Calculated properties

SiO₂ (amorphous, surface OH: 4.1 nm⁻²), band of the symmetric C-H stretch of CH3 bonded to N (2 modes per cell) at the reacting site before the step (O)2Hf(NEtMe)2* + H2O → (O)2Hf(NEtMe)(OH)* + HNEtMe (earlier: Hf(NEtMe)4 binds at O-H and loses NEtMe as HNEtMe, then the grafted group loses NEtMe as HNEtMe to another O-H), cell covering 1.5 square nanometres
functional: r²SCAN+rVV10
remark: one small patch, and a learned potential made the glass
avg. bond length (stretching bonds): 1.100 Å
bond-projected interatomic force constant in Cartesian coordinates: 27.8 eV/Å²